Simulation summary

formula & system & functional & remark & result \\
\hline
α-cristobalite SiO2(101) with 4.9 single silanols per nm² & band of the antisymmetric deformation of CH3 bonded to two Al (2 modes per cell) at the reacting site after the step O-SiMe3* + Al2Me6 → O-Al2Me5* + SiMe4 (earlier: SiMe3(NMe2) binds at O-H and loses NMe2 as HNMe2), 1.6 nm² cell & r²SCAN+rVV10 & such values missed their lab check in r2SCAN+rVV10; the product may have lower forms & harmonic vibrational frequency (intensity-weighted average) 1418 cm-1; ν̃_harm with H replaced by ²H 1031 cm-1 \\
hydroxylated m-HfO$_2$(001) (7.6 μ-OH per nm²) & band of the O-H stretch of OH bonded to two Hf (2 modes per cell) at the reacting site after the step O-H* + O-HfCl3* → (O)2HfCl2* + HCl (earlier: HfCl4 binds at O-H and loses Cl as HCl; one surface proton had also moved), slab model with a cell area of 1.1 nm² & DFT-PBEsol & such values missed their lab check in r2SCAN+rVV10; the product may have lower forms & harmonic vibrational frequency (intensity-weighted average) 3713 cm-1 \\
a-InGaZnO$_4$ terminated by OH at an areal density of 6.9 nm⁻² & band of the Al-O stretch of O bonded to Al and two Zn (mixed with the skeletal bend at Zn bonded to four O; one mode per cell) at the reacting site before the step O-AlCl2* + H2O → O-AlCl(OH)* + HCl (earlier: AlCl3 monomer binds at O-H and loses Cl as HCl), slab model with a cell area of 1.2 nm² & r²SCAN+rVV10 & such values missed their lab check in r2SCAN+rVV10; one small patch, and a learned potential made the glass & vibrational frequency in the harmonic approximation 842 cm-1; ν̃_harm with H replaced by ²H 847 cm-1 \\
β-Si3N4(0001) with 6.0 NH2 and 6.0 NH per nm² & band of the antisymmetric N-H stretch of NH2 bonded to Hf (one mode per cell) at the reacting site before the step N-Hf(NH2)(NMe2)2* + NH3 → N-Hf(NH2)2(NMe2)* + HNMe2 (earlier: Hf(NMe2)4 binds at N-H and loses NMe2 as HNMe2, then NH3 replaces the grafted group's NMe2 with NH2, releasing HNMe2), 1.5 nm² cell & rev-vdW-DF2 & such values missed their lab check in r2SCAN+rVV10 & vibrational frequency in the harmonic approximation 3450 cm-1 \\
Si(100)-(2×1), with one OH and one H on each dimer, and every OH on the same side of the row & band of the Mo-O stretch of O bonded to Mo and Si (mixed with the Si-O stretch of O bonded to Mo and Si; one mode per cell) at the reacting site before the step O-H* + O-MoO2Cl* → (O)2MoO2* + HCl (earlier: MoO2Cl2 binds at O-H and loses Cl as HCl), 1.2 nm² cell & DFT-PBEsol & another conformer than in r2SCAN+rVV10 & vibrational frequency in the harmonic approximation 901 cm-1 \\